Simulation summary

Ga$_{2}$AlPSb$_{2}$ [P3m1]
functional: HSE06
remark: without LO-TO splitting
highest Γ-point phonon frequency: 357 cm^-1

potassium niobium oxide (KNbO$_{3}$) [Amm2], (001) plane strained biaxially by +2.4%
functional: r2SCAN
theoretical minimum direct energy gap: 3.300 eV